Computed values

Q: What does DFT-r2SCAN give for InGaPAs [Pmm2]?
A: The shear modulus (VRH average) is 39.62 GPa, the isotropic Young's modulus in the Voigt–Reuss–Hill (VRH) scheme is 100.0 GPa, the ν (Hill average) is 0.262, the polycrystalline longitudinal elastic wave velocity vl is 4.963 km/s, the transverse acoustic velocity vT in polycrystalline form is 2.818 km/s and the elastic Debye temperature θD is 322.6 K.